transition-state theory with Eckart tunneling on ωB97M-V//ωB97X-D3(BJ) run on gas-phase ligand exchange Sb(N(CH3)2)3 + Zn(C2H5)2 → Sb(N(CH3)2)2(C2H5) + Zn(N(CH3)2)(C2H5) (remark: not checked against measurements) finished: log10 of the rate constant in cm³ molecule⁻¹ s⁻¹ (100 °C, high-pressure limit) = -23.8, log10 of the rate constant in cm³ molecule⁻¹ s⁻¹ (200 °C, high-pressure limit) = -22.3, log10 of the rate constant in cm³ molecule⁻¹ s⁻¹ (300 °C, high-pressure limit) = -21.3, log10 of the rate constant in cm³ molecule⁻¹ s⁻¹ (400 °C, high-pressure limit) = -20.6
optB88-vdW//rev-vdW-DF2 run on reaction Sc(MeCp)* → Sc(cyclo[C(CH2)CHCHCHCH])* + H* on Sc/Si-terminated ScSi(010) (axes c < a < b) (remark: the same calculation in rev-vdW-DF2 missed its lab check; the barrier may be too low, as DFT didn't follow the whole path) finished: activation barrier from the adsorbed reactant = 0.48 eV
RPBE on r2SCAN geometries run on substrate-free graphene, one impact of a neutral 25 eV Ar atom, incident along the normal, aimed at a point 0.1 Å from the highest C atom, on a line that passes 0.10 Å from C at the top and 1.36 Å from C at the top, slab at 0 K, at the moment of the greatest force on the projectile (remark: not checked against measurements; one trajectory, not a mean) finished: potential energy (relative to the slab at rest and the projectile far away) = 12.82 eV
r²SCAN run on TaSi2 (P6222), lanthanum dopant on a tantalum site (remark: not checked against measurements) finished: solution energy (against bulk La and bulk Ta) = 4.45 eV